Computed values

* CuAl4 (I4/m): r2SCAN meta-GGA calculated density 3.81 g/cc, ΔE vs. competing phases 106 meV per atom, cohesive energy of the solid 3.68 eV/atom, total DOS at the Fermi energy 0.33 per eV per atom
* NbZn2Ga (P4/mmm), (110) surface: r2SCAN meta-GGA work function 4.13 eV
* ThTeSe2 (Pm): HSE06 hybrid DFT calculated bandgap 1.32 eV
* ZnAl4 (No. 87): r2SCAN meta-GGA E_form 0.03 eV/atom